cubic ZrAl3
functional: DFT-r2SCAN
300 K resistivity of 8-nm-wide square nanowires from r2SCAN, corrected for spin-orbit interaction where applicable: 21.8 μΩ-cm
Drude momentum relaxation time of electrons at 300 K in r2SCAN, with any spin-orbit coupling correction included: 10.6 fs
resistivity due to phonon scattering at 77 K, calculated with Ziman's formula: 1.02 μΩ-cm
r2SCAN plasma energy including any spin-orbit correction: 6.81 eV
phonon-limited TCR at 300 K (r2SCAN, including any SOC correction): 0.390 % per K
resistivity anisotropy ρ_max/ρ_min (r2SCAN, with any spin-orbit correction): 1.00

rock-salt DyP
functional: DFT-r2SCAN
300 K resistivity of 8-nm-wide square nanowires from r2SCAN, corrected for spin-orbit interaction where applicable: 105.7 μΩ-cm
Drude momentum relaxation time of electrons at 300 K in r2SCAN, with any spin-orbit coupling correction included: 40.4 fs
resistivity due to phonon scattering at 77 K, calculated with Ziman's formula: 2.45 μΩ-cm
r2SCAN plasma energy including any spin-orbit correction: 2.01 eV
phonon-limited TCR at 300 K (r2SCAN, including any SOC correction): 0.403 % per K
resistivity anisotropy ρ_max/ρ_min (r2SCAN, with any spin-orbit correction): 1.00